Calculated properties

crystal  space group  system  theory  remark  result
CuCd2GaS4  Cm  electrons  HSE06 + SOC  -  Seebeck coefficient at 600 K (doping 1e+18 per cm³) -377 μV/K; Seebeck coefficient at 600 K (doping 1e+19 per cm³) -191 μV/K; Seebeck coefficient at 600 K (doping 1e+20 per cm³) -66 μV/K
scheelite LuNbO4  I41/a  holes  r2SCAN + SOC  -  Seebeck coefficient at 600 K (doping 1e+18 per cm³) 826 μV/K; Seebeck coefficient at 600 K (doping 1e+19 per cm³) 628 μV/K; Seebeck coefficient at 600 K (doping 1e+20 per cm³) 430 μV/K; Seebeck coefficient at 600 K (doping 1e+21 per cm³) 238 μV/K
beta-GaLiO2  -  hole carriers  r2SCAN + SOC  -  Seebeck coefficient at 600 K (doping 1e+18 per cm³) 748 μV/K; Seebeck coefficient at 600 K (doping 1e+19 per cm³) 550 μV/K; Seebeck coefficient at 600 K (doping 1e+20 per cm³) 356 μV/K; Seebeck coefficient at 600 K (doping 1e+21 per cm³) 184 μV/K
Al2InSb3  No. 9  hole carriers  HSE06 + SOC  -  Seebeck coefficient at 600 K (doping 1e+18 per cm³) 521 μV/K; Seebeck coefficient at 600 K (doping 1e+19 per cm³) 324 μV/K; Seebeck coefficient at 600 K (doping 1e+20 per cm³) 144 μV/K; Seebeck coefficient at 600 K (doping 1e+21 per cm³) 53 μV/K
Zn5TeSe4  I-4m2  holes  r2SCAN + SOC  -  Seebeck coefficient at 600 K (doping 1e+18 per cm³) 582 μV/K; Seebeck coefficient at 600 K (doping 1e+19 per cm³) 388 μV/K; Seebeck coefficient at 600 K (doping 1e+20 per cm³) 223 μV/K; Seebeck coefficient at 600 K (doping 1e+21 per cm³) 102 μV/K
SnMgO3  No. 140  conduction electrons  HSE06 + SOC  -  Seebeck coefficient at 600 K (doping 1e+18 per cm³) -413 μV/K; Seebeck coefficient at 600 K (doping 1e+19 per cm³) -222 μV/K; Seebeck coefficient at 600 K (doping 1e+20 per cm³) -75 μV/K
CuGeON  No. 26  hole carriers  r2SCAN + SOC  The undoped crystal's own electrons and holes change the coefficient by 10 μV/K or more up to 10¹⁸ per cm³ at 900 K, and the second set's often at heavier doping and lower temperature too. Those values hang on the gap, and on giving electrons and holes the same relaxation time. r2SCAN usually makes a gap too narrow. HSE06 gives these bands a gap of 2.30 eV  Seebeck coefficient at 600 K (doping 1e+18 per cm³) 654 μV/K; Seebeck coefficient at 600 K (doping 1e+19 per cm³) 456 μV/K; Seebeck coefficient at 600 K (doping 1e+20 per cm³) 259 μV/K; Seebeck coefficient at 600 K (doping 1e+21 per cm³) 85 μV/K
Ir2CaP2  No. 154  conduction electrons  HSE06 + SOC  -  Seebeck coefficient at 600 K (doping 1e+18 per cm³) -308 μV/K; Seebeck coefficient at 600 K (doping 1e+19 per cm³) -480 μV/K; Seebeck coefficient at 600 K (doping 1e+20 per cm³) -298 μV/K; Seebeck coefficient at 600 K (doping 1e+21 per cm³) -126 μV/K
Rb6OBr4  No. 167  conduction electrons  HSE06 + SOC  -  Seebeck coefficient at 600 K (doping 1e+18 per cm³) -460 μV/K; Seebeck coefficient at 600 K (doping 1e+19 per cm³) -266 μV/K; Seebeck coefficient at 600 K (doping 1e+20 per cm³) -101 μV/K
BaSrSe2O6  No. 148  conduction electrons  r2SCAN + SOC  -  Seebeck coefficient at 600 K (doping 1e+18 per cm³) -782 μV/K; Seebeck coefficient at 600 K (doping 1e+19 per cm³) -584 μV/K; Seebeck coefficient at 600 K (doping 1e+20 per cm³) -386 μV/K; Seebeck coefficient at 600 K (doping 1e+21 per cm³) -186 μV/K
CrAg6SiO8  No. 141  conduction electrons  HSE06 + SOC  -  Seebeck coefficient at 600 K (doping 1e+18 per cm³) -505 μV/K; Seebeck coefficient at 600 K (doping 1e+19 per cm³) -314 μV/K; Seebeck coefficient at 600 K (doping 1e+20 per cm³) -136 μV/K
Bi2MgSrBa  No. 36  hole carriers  r2SCAN + SOC  The undoped crystal's own electrons and holes change the coefficient by 10 μV/K or more up to 10¹⁹ per cm³ at 600 K and up to 10¹⁹ at 900 K, and the second set's often at heavier doping and lower temperature too. Those values, of which some even have their sign reversed, hang on the gap, and on giving electrons and holes the same relaxation time. r2SCAN usually makes a gap too narrow. HSE06 gives these bands a gap of 0.32 eV  Seebeck coefficient at 600 K (doping 1e+18 per cm³) 121 μV/K; Seebeck coefficient at 600 K (doping 1e+19 per cm³) 250 μV/K; Seebeck coefficient at 600 K (doping 1e+20 per cm³) 124 μV/K